DFT results

With one-shot HSE06 on r2SCAN+rVV10 orbitals and geometries, we obtain for a vacuum-separated Hf0.5Zr0.5O2 (101) slab containing 4 cation planes and constructed from the non-centrosymmetric orthorhombic structure (space group Pca2_1) (c as the polar axis, Hf and Zr alternating plane by plane, 1 by 2 supercell of area 74 Å² with 1 O²⁻ shifted to its positive face from its negative face) (remark: not checked against measurements; it may have no barrier to the lower form; only metastable; the k-mesh can miss a band edge) an ionization potential E_vac − E_VBM at the positively polarized surface of 7.06 eV, an ionization energy (IE) at the face with negative polarization charge of 6.88 eV, an Eea (positively polarised face) of 2.17 eV, an electron affinity χ of the negatively poled surface of 2.00 eV and a calculated Eg (counting any surface states) of 4.89 eV. With r2SCAN+rVV10, we obtain for a vacuum-separated ZrO2 (010) slab containing 6 cation planes and constructed from the non-centrosymmetric orthorhombic structure (space group Pca2_1) (polar direction c, strained +3% along both in-plane directions, no surface passivation) (remark: not checked against measurements; it may have no barrier to the lower form; only metastable; the k-mesh can miss a band edge) a mean IE of the two faces of 7.42 eV, a χ (mean of both faces) of 3.58 eV and a calculated Eg (counting any surface states) of 3.84 eV.